First-principles data

compound & space group & functional & bulk modulus [GPa] & lab value \\
\hline
Co7Ga3 & C2/m, monoclinic & r²SCAN & 184 & - \\
SrAuSi3 & I4mm, tetragonal & r²SCAN & 90 & - \\
Ti4NiBi2 & I4/mcm & r2SCAN+rVV10 & 93 & - \\
Y3Mg5 & Cmmm, orthorhombic & r²SCAN & 42 & - \\
Fe5Al6 & Immm, orthorhombic & r²SCAN & 129 & - \\
Ag2SbTe & P-6m2 & r2SCAN+rVV10 & 75 & - \\
Y6CN2 & C2/m, monoclinic & r²SCAN & 76 & - \\
Ni4Be3Si & R-3m, rhombohedral & r²SCAN & 204 & - \\
Ca6HfS8 & Fm-3m, cubic & r²SCAN & 55 & - \\
Sr2Ir & Fm-3m & r²SCAN & 41 & - \\
Mn2GaGe & I4mm, tetragonal & r²SCAN & 64 & - \\
GdMoO5 & P21/c, monoclinic & r²SCAN & 72 & - \\
Zr3N & R-3c & r²SCAN & 140 & - \\
ZnIn3AsSe4 & P1, triclinic & r2SCAN+rVV10 & 37 & - \\
CaGd2Te4 & P2/m, monoclinic & r2SCAN+rVV10 & 36 & - \\
La2PdAs2 & P63/mmc, hexagonal & r²SCAN & 86 & - \\
titanium dioxide(B) & - & r²SCAN & 199 & TiO2 (rutile, P42/mnm): bulk modulus = 215 GPa \\
Th2TlH4 & I4/mcm, tetragonal & r2SCAN+rVV10 & 104 & - \\
TiSn4O10 & P-421m, tetragonal & r2SCAN+rVV10 & 216 & - \\
Ni3Cu4Zn & C2/m, monoclinic & r²SCAN & 179 & - \\
ZrTe4 & P4/mcc, tetragonal & r2SCAN+rVV10 & 31 & - \\
Ba4Mn3O10 & Cmce, orthorhombic & r2SCAN+U & 111 & - \\
VSeBr & I-4m2 & r²SCAN & 37 & - \\
ZnAlAsSe & R3m & r²SCAN & 70 & - \\